DFT results

transition-state theory on r2SCAN+rVV10 run on clean Ru(0001) surface, reaction HfCpCl3 → C5H4Cl3Hf* + H* (by C-H scission; HfCpCl3 = trichloro(cyclopentadienyl)hafnium) at a full inhibitor layer of butanethiol (bound by BuSH → C4H9S* + ½ H2; 5.7 per nm²), at a gas pressure of 10 Pa, in a 1.57 nm² simulation cell (remark: not checked against measurements; from a constrained structure, not a true saddle; the final products' energy is unknown; the inhibitors move aside, over an unknown barrier; with estimated vibrations) finished: log10 of net reaction events per site per second at 150 °C, disregarding competing reactions = -58.8, log10 of net reaction events per site per second at 250 °C, disregarding competing reactions = -47.9, log10 of net reaction events per site per second at 350 °C, disregarding competing reactions = -40.5